[r2SCAN meta-GGA] tetragonal intermetallic ThHg (P4/mmm): magnetization M = 0.00 μB per atom
[rev-vdW-DF2] Sb2Te3 (R3m): magnetization M = 0.00 μB per atom
[r2SCAN meta-GGA] orthorhombic AgCu2PSe4 (Pmn2_1): magnetization M = 0.00 μB per atom
[DFT (PBE)] hexagonal barium silicide (BaSi3) (P6_3/mmc): magnetization M = 0.00 μB per atom
[HSE06 hybrid DFT] monoclinic NaI2O4F3 (C2/m): magnetization M = 0.00 μB per atom
[r²SCAN+rVV10] Li4Mg2ON2 (R3m): magnetization M = 0.00 μB per atom
[r²SCAN+rVV10] cubic zinc aluminum selenide (ZnAl2Se4) (Fd-3m): magnetization M = 0.00 μB per atom
[r2SCAN meta-GGA] α′-Ca(BH4)2 (I-42d): magnetization M = 0.00 μB per atom
[r2SCAN meta-GGA] hexagonal intermetallic K3Pd4Au11 (P6/mmm): magnetization M = 0.00 μB per atom
[rev-vdW-DF2] NbO2I (Ama2): magnetization M = 0.00 μB per atom
[r2SCAN meta-GGA] HfZrO4 (P21212): magnetization M = 0.00 μB per atom
[r2SCAN meta-GGA] NaLi2CdTl2 (P4/mmm): magnetization M = 0.00 μB per atom
[r2SCAN meta-GGA] cubic hafnium rhenium silicide (HfRe2Si) (Fm-3m): magnetization M = 0.00 μB per atom
[r²SCAN+rVV10] tetragonal potassium silver telluride (KAgTe2) (P4/mbm): magnetization M = 0.00 μB per atom
[r²SCAN+rVV10] TlBiO2 (C2/c): magnetization M = 0.00 μB per atom
[r2SCAN meta-GGA] Pa3Ni6Ga5 (Immm): magnetization M = 0.00 μB per atom
[r²SCAN+rVV10] Li2ZnF4 (C2/m): magnetization M = 0.00 μB per atom
[r2SCAN meta-GGA] hexagonal intermetallic Ba5Zn2Al3Pb (P-6m2): magnetization M = 0.00 μB per atom
[optB86b-vdW] rhombohedral sodium indium bromide (NaInBr3) (R-3): magnetization M = 0.00 μB per atom
[r2SCAN meta-GGA] orthorhombic cesium zinc indium telluride (CsZnInTe3) (Pmn2_1): magnetization M = 0.00 μB per atom
[r²SCAN+rVV10] trigonal cesium copper magnesium telluride (CsCuMgTe2) (P3m1): magnetization M = 0.00 μB per atom
[r2SCAN meta-GGA] TbPdP (P63/mmc) (remark: 4f moments left out): magnetization M = 0.00 μB per atom
[r²SCAN+D4] ZrCl4 (Cmmm): magnetization M = 0.00 μB per atom
[r2SCAN meta-GGA] LiBF4 (C2221): magnetization M = 0.00 μB per atom
[r2SCAN meta-GGA] K3Pd4Ag11 (P6/mmm): magnetization M = 0.00 μB per atom
[r²SCAN+rVV10] monoclinic cesium lithium bromide (Cs2Li3Br5) (C2/m): magnetization M = 0.00 μB per atom
[r2SCAN meta-GGA] tetragonal intermetallic Li4PdCd3 (I4/mmm): magnetization M = 0.00 μB per atom
[r²SCAN+D4] rhombohedral bismuth tantalum selenide (BiTa2Se4) (R-3m): magnetization M = 0.00 μB per atom
[r²SCAN+U] CrO2H (R-3m): magnetization M = 0.00 μB per atom
[r2SCAN meta-GGA] monoclinic bismuth mercury fluoride (BiHg2F5) (P2_1/m): magnetization M = 0.00 μB per atom
[r2SCAN meta-GGA] KHgAsO4 (Fdd2): magnetization M = 0.00 μB per atom
[r2SCAN meta-GGA] monoclinic BaUO2Br6 (P2_1): magnetization M = 0.00 μB per atom